When niobium disilicide (Cmcm) is calculated with r²SCAN, the lowest optical phonon at the zone centre (negative if imaginary) is 113.7 cm⁻¹.

We ran PET-OMAD-S (machine-learned potential) on Y3Rh2Ag (P4/mmm) (-1.5% biaxial strain in the (001) plane) and found that its lowest optical phonon at the zone centre (negative if imaginary) is 63.64 cm⁻¹.

When Ga4BAs5 (R3m) (under uniaxial strain of +0.5% in the [11-20] direction) is calculated with r²SCAN, the lowest optical phonon at the zone centre (negative if imaginary) is 48.93 cm⁻¹.

We ran PBEsol on PtPd3 intermetallic (Pm-3m) (constrained to the PtNi3 lattice) and found that its lowest optical phonon at the zone centre (negative if imaginary) is 222.2 cm⁻¹.

When NbVRuC (niobium vanadium ruthenium carbide) (P-3m1) is calculated with MACE-MPA-0 (machine-learned potential), the lowest optical phonon at the zone centre (negative if imaginary) is 48.73 cm⁻¹.

When Pt5Tl intermetallic (Cmmm) is calculated with r²SCAN, the lowest optical phonon at the zone centre (negative if imaginary) is 67.83 cm⁻¹.

We ran PET-MAD-S 1.6 (machine-learned potential) on InAlS2 (C2/c) (on the lattice of InAlSe2) and found that its lowest optical phonon at the zone centre (negative if imaginary) is 25.55 cm⁻¹.

We ran r²SCAN on CaZrN2 (R-3m) (at 4 GPa) and found that its lowest optical phonon at the zone centre (negative if imaginary) is 147.2 cm⁻¹.

When Pt4Pd3Al intermetallic (I4/mmm) is calculated with SevenNet-0 (machine-learned potential), the lowest optical phonon at the zone centre (negative if imaginary) is 54.64 cm⁻¹.

We ran LDA on TaPt2 intermetallic (I4/mmm) and found that its lowest optical phonon at the zone centre (negative if imaginary) is 112.1 cm⁻¹.

When BaCaZn2Ge2 (P-3m1) (on the lattice of BaCaZn2Sn2) is calculated with HSE06, the lowest optical phonon at the zone centre (negative if imaginary) is 41.67 cm⁻¹.

We ran r²SCAN on WTa3C4 (tungsten tantalum carbide) (Amm2) and found that its lowest optical phonon at the zone centre (negative if imaginary) is 91.87 cm⁻¹.

We ran r²SCAN on TiCuAl2 intermetallic (P4/mmm) (constrained to the ScCuAl2 lattice) and found that its lowest optical phonon at the zone centre (negative if imaginary) is 114.0 cm⁻¹.

When Al3P2As (P3m1) is calculated with GFN1-xTB (tight binding), the lowest optical phonon at the zone centre (negative if imaginary) is 60.25 cm⁻¹.

When Ni2PtMn intermetallic (P4/mmm) (constrained to the Ni2PtPd lattice) is calculated with MACE-MPA-0 (machine-learned potential), the lowest optical phonon at the zone centre (negative if imaginary) is 131.4 cm⁻¹.

We ran r²SCAN on Na4LiI5 (sodium lithium iodide) (R-3m) and found that its lowest optical phonon at the zone centre (negative if imaginary) is 28.91 cm⁻¹, its mean electronic relative permittivity is 3.268, its long-wavelength refractive index (mean over directions) is 1.808 and its birefringence (extraordinary less ordinary index) is -0.003.

When zinc silicon arsenide (R3m) (at 6 GPa) is calculated with LDA, the lowest optical phonon at the zone centre (negative if imaginary) is 50.05 cm⁻¹.

When Zn8SeTe7 (P-4m2) is calculated with PBEsol, the lowest optical phonon at the zone centre (negative if imaginary) is 47.95 cm⁻¹.

When GaInCu2Te2Se2 (Fmm2) is calculated with r²SCAN, the lowest optical phonon at the zone centre (negative if imaginary) is 52.54 cm⁻¹.

When MgHgZn2Se4 (P3m1) is calculated with PBEsol, the lowest optical phonon at the zone centre (negative if imaginary) is 26.06 cm⁻¹.

When Sc2GeSb2Te7 (P-3m1) is calculated with rVV10, the lowest optical phonon at the zone centre (negative if imaginary) is 14.63 cm⁻¹.

When YInGa2N4 (yttrium indium gallium nitride) (I-4) (biaxial ε∥ = -3.6%, (001) plane) is calculated with r²SCAN, the lowest optical phonon at the zone centre (negative if imaginary) is 139.3 cm⁻¹, the mean electronic relative permittivity is 6.279, the long-wavelength refractive index (mean over directions) is 2.506 and the birefringence (extraordinary less ordinary index) is -0.008.

We ran r²SCAN on Ca5NbO6 (C2/m) (+1.2% uniaxial strain along [100]) and found that its lowest optical phonon at the zone centre (negative if imaginary) is 108.3 cm⁻¹.

We ran PBEsol on PbLaNaSeTe2 (Cmcm) and found that its lowest optical phonon at the zone centre (negative if imaginary) is -34.07 cm⁻¹.